Computed values

Calculations on an interstitial metal atom, Ag, in organosilicate low-k dielectric (SiCOH) with [CH3]/[Si] = 2/3 (charge +2, Fermi level at mid-gap, mean over cells' lowest sites) with DFT (r2SCAN) (remark: not checked against measurements; the glass is a bond-switching model) yield a solution energy relative to bulk Ag of 6.14 eV and an E_sol vs. isolated Ag atom of 3.27 eV.

Calculations on an O atom (bonded to 2 Ga and 1 Zn; to 1 In, 2 Ga and 1 Zn without the defect; 3.02 Å from the defect) at interstitial H (charge -1; as a hydroxyl; nearest metals Ga at 2.3 Å, Zn at 2.5 Å, Ga at 2.5 Å, Ga at 2.8 Å and Zn at 3.0 Å) in amorphous oxide with a metal composition of In:Ga:Zn = 1:1:2 with DFT (r2SCAN) (remark: not checked against measurements; a learned potential made the glass; metals trap two of the electrons, and in HSE06 such forms are almost never as stable as charge +1; includes a lasting rearrangement of the glass; without the cell's charged background, about 0.2 eV higher per unit of positive charge; with the core hole its sign may differ) yield an initial-state ΔBE(O 1s) vs. the O mean in the defect-free film of -0.27 eV and an initial-state oxygen 1s core-electron binding energy minus that of the same atom without the defect of -0.47 eV.

Calculations on the Fe(Mg) defect in rock-salt MgO (charge +2, spin 2, about D4h symmetry, nucleus: Mg with 6 O at 2.06 to 2.14 Å, 3.01 Å from the atom with the most spin, mean of 4 alike) with hybrid DFT (HSE06) (remark: the isotropic part lacks core polarization) yield a ²⁵Mg A-tensor eigenvalue closest to zero of -0.17 MHz, a magnesium-25 hyperfine interaction along the principal axis of second-strongest coupling of -0.18 MHz and a largest-magnitude principal value of the ²⁵Mg hyperfine tensor of -0.75 MHz.

With optB88-vdW//rev-vdW-DF2, we obtain for the reaction cyclo[CH2CH2CH2CH2CH]* → cyclo[CH2CH2CH2CHCH]* + H* on Si/Ti-terminated C54-TiSi2(131) (axes a < b < c) (remark: not checked against measurements) a reaction energy with each species adsorbed separately of 0.28 eV.

Calculations on the aqueous equilibrium [Ir(H2O)6]³⁺ + CH2N5⁻ ⇌ [Ir(CH3N5)(OH)(H2O)4]²⁺ + H2O (ligand, in any protonation state: 5-aminotetrazolate) with ωB97M-V/SMD//B3LYP-D4 with no outer waters (remark: this method missed its lab check; the method's mean absolute error on like measurements is 9.3 log units) yield a log K for binding at 25 °C of 21.3 and a standard reaction free energy ΔG° at 25 °C of -121.5 kJ/mol.

Calculations on gaseous MoCp2(OMe) (name: bis(cyclopentadienyl)(methoxo)molybdenum) with binary-encounter-Bethe (BEB) theory on G0W0 levels//ωB97X-D3(BJ) (remark: not checked against measurements) yield a maximum total electron ionization cross section σ_max of 37.0 Å² and an electron impact energy at maximum σ_ion of 70 eV.

With rev-vdW-DF2, we obtain for In_N in the outermost plane of the TiN(100) surface (In relaxes off the site) (remark: run without spin, though it may be magnetic) a h_In above the clean-surface top atomic plane of 1.82 angstrom, an In offset from the lattice site of 1.82 angstrom, a minimum In–Ti interatomic distance of 2.97 angstrom, a minimum In–N interatomic distance of 3.51 angstrom, a Bader charge on In of -0.47 e and a maximum host-atom displacement Δr_max of 0.14 angstrom.

Calculations on Cl on O's site in amorphous In2O3 (at an O site originally bonded to In at 2.10 Å, In at 2.18 Å, In at 2.21 Å, In at 2.22 Å, Fermi level at the conduction band minimum, against ½Cl2 and ½O2) with DFT (r2SCAN) (remark: a learned potential made the glass; not checked against measurements; one site in one model; includes a lasting rearrangement of the glass) yield a charged-state formation energy (q = +1) of 0.71 eV.

Calculations on an O atom (bonded to 2 In and 2 Ga; 2.83 Å from the defect) at an O vacancy holding one H (charge +1; as H on metal; the missing O was bonded to 1 In and 2 Ga; nearest metals Ga at 1.8 Å, In at 2.2 Å, Ga at 2.5 Å, Ga at 3.4 Å and Ga at 3.8 Å) in amorphous oxide with a metal composition of In:Ga:Zn = 2:3:1 with HSE06 on r²SCAN geometries (remark: such values missed their lab check; a learned potential made the glass) yield a ¹⁷O C_Q of -3.42 MHz.

With LC-ωPBE-D3(BJ)/SMD//B3LYP-D4, we obtain for the aqueous cleavage of the Si-O bond of SiF3-OPO(OH)2 (a cluster model of phosphosilicate glass) by water (3 further explicit waters, in pure water, associative path) (remark: this method missed its lab check; the change with temperature is unreliable) a log10(k_Eyring/s⁻¹) per bond at 80 °C in pure water of 8.4 and a log10(k_Eyring/s⁻¹) per bond at 160 °C in pure water of 9.3.

With HSE06 ΔSCF on r²SCAN+rVV10 geometries, we obtain for a C atom (bonded to 2 O and C, and to C of the surface) of intact adsorbed acetic acid on bare 4H-SiC(11-20) (coverage 0.93 per nm²) (remark: not checked against measurements; at best metastable, as a reacted form is lower) a ΔEB(C 1s) relative to C coordinated by 2 O and one C in AcOH gas of -1.89 eV.

Calculations on complex of one aluminum vacancy and 3 hydrogen atoms near the a-Al2O3/a-InGaZnO4 interface (1.8 Å into the amorphous Al2O3 from interface 1) with HISS (remark: one site in one model; not checked against measurements) yield a binding energy of 3 H relative to free atoms (positive = bound), in charge state 0 before and after of 15.76 eV, an E_bind(3 H) referenced to free atoms, positive for binding, at EF = EV of a-InGaZnO4 of 15.76 eV and an energy required to remove 3 H as free atoms, with EF at the mid-gap of amorphous InGaZnO4 of 15.24 eV.